* ordered ZnSe0.5S0.5 (P-4m2): r²SCAN+rVV10 elongation of the Wulff shape 1, equilibrium morphology flatness 1.01, percentage area of the main crystallographic form in the equilibrium habit 67 %, weighted surface energy of the Wulff shape 0.609 J/m^2, E_form (5 nm NP) -0.786 eV per atom, sphericity of the Wulff shape 0.91